Computed values

Q: What does r²SCAN give for ThPd4Pt8 [I4/mmm]?
A: The shear modulus G is 35 GPa and the elastic modulus is 101 GPa.